Computed values

Compound & System & Method & Remark & +2/0 transition level depth below the conduction band edge, from the global-minimum site of each charge state [eV] \\
\hline
vacant O site in amorphous In–Zn oxide (In:Zn = 5:1) & structure 2, 174 atoms per cell & HSE06 & a learned potential made the glass; not checked against measurements; the RPA puts such levels lower in energy & -0.41 \\